Calculations on PbZn3Se2Te2 (space group Pmm2, no. 25) (in the unit cell of CdZn3Se2Te2) with HSE06 yield a computed lowest direct bandgap of 1.958 eV.